DFT results

Formula  System  Functional  Remark  Result
Ru (0001), bare  reaction Hf(NMe2)4 → C8H23HfN4* + H* (by C-H scission; Hf(NMe2)4 = tetrakis(dimethylamido)hafnium) at a full inhibitor layer of CF3COOH (bound by CF3COOH → C2O2F3* + ½ H2; 6.3 per nm²), supercell area 1.57 nm², p_gas = 10 Pa  transition-state theory on optB88-vdW//r2SCAN+rVV10  not checked against measurements; a higher saddle may lie on the way; other bonds change too; the inhibitors move aside, over an unknown barrier; with estimated vibrations  log10 of the reverse rate constant in s⁻¹ at 250 °C -2.1; log10 of the reactive uptake coefficient at 250 °C -32.3
reaction Al(N(CH3)2)(EtCp)* → Al(N(CH3)2)* + (EtCp)* on Al-terminated RuAl(100)  -  harmonic transition-state theory on rev-vdW-DF2  this method missed its lab check on barriers  log10 kf(200 °C) in s⁻¹ 6.9; log10 kf(300 °C) in s⁻¹ 7.9; log10 kf(400 °C) in s⁻¹ 8.6; base-10 logarithm of the per-site reverse rate constant in s⁻¹ at 300 °C and unit coverages 8.1
antipolar orthorhombic (Pbca) HfO2 with Zr on 75% of the cation sites  stress-free, one quasi-random Zr24Hf8O64 cell  PBEsol  not checked against measurements  energy relative to the polar orthorhombic Pca2_1 phase -12.6 meV per formula unit
methyl-terminated OSG (SiCOH) with Me/Si ≈ 0.67 (Si27C18O45H54 cell)  one HCl molecule, TS geometry at one supercell's bottleneck, centred 1.39 Å from the nearest atom of the empty host, with a closest H–O contact of 1.99 Å  r2SCAN+rVV10  the glass is a bond-switching model  harmonic vibrational frequency of the guest's highest mode with the glass atoms frozen 2660 cm⁻¹; 2nd highest harmonic vibrational wavenumber of the guest in the rigid glass 520 cm⁻¹; 3rd highest harmonic eigenfrequency of the guest with the glass immobilised 460 cm⁻¹; rigid-host harmonic frequency ω of guest mode 4 (in descending order of frequency) 150 cm⁻¹; rigid-host harmonic frequency ω of guest mode 5 (in descending order of frequency) 120 cm⁻¹